Simulation summary

When substitutional sulfur on the oxygen site neighboring substitutional tungsten on the hafnium site (S<sub>O</sub>–W<sub>Hf</sub>) in baddeleyite-type HfO<sub>2</sub> is calculated with r2SCAN (remark: some electrons of S_O–W_Hf(-3) may be the host's own; some electrons of W_Hf(-3) may be the host's own; a level of S_O–W_Hf may be missing), the pairing energy (S<sub>O</sub><sup>0</sup> + W<sub>Hf</sub><sup>-3</sup> ⇌ (S<sub>O</sub>–W<sub>Hf</sub>)<sup>-3</sup>, > 0 is attractive) is 1.63 eV.